DFT results

langasite-type Sr$_{3}$Al$_{3}$NbSi$_{2}$O$_{14}$, (10$\bar{1}$0)-oriented surface by r2SCAN meta-GGA → surface formation energy 1.23 J m-2
Tl2CoF5 (P4/mmm) by HSE06 with independent particles, at long wavelengths → long-wavelength birefringence in the independent-particle approximation with HSE06 bands 0.012, HSE06 independent-particle refractive index in the long-wavelength limit 1.73
Sr$_{2}$Zn$_{3}$O$_{5}$ (Immm) by HSE06 hybrid DFT → net spin moment 0.00 Bohr magnetons per atom
RbTaS5 (No. 14) by r2SCANh → formation energy per atom -0.98 eV per atom